Simulation summary

DFT-r2SCAN gives CIr2NV4 (P-3m1, No. 164) a CIELAB lightness L* of 86, a color coordinate a* of -1, a CIELAB b* of 3 and a colour coordinate C* (CIELAB) of 3.
DFT-r2SCAN predicts that CaCd4F10 (I4/mmm, No. 139) has a Bader partial charge averaged over Ca sites of 1.69 e, a Bader partial charge averaged over Cd sites of 1.53 e and a Bader partial charge averaged over F sites of -0.78 e.
r2SCAN+U+rVV10 predicts that In3TiCl6 (P21/c) has a volume magnetization μ0M of 0.043 T.
DFT-r2SCAN gives AuCaGa3 (Cmcm, No. 63) an imaginary part of the dielectric constant due to interband transitions at 3 eV of 15 and an imaginary part of the dielectric constant due to interband transitions at 5 eV of 5.4.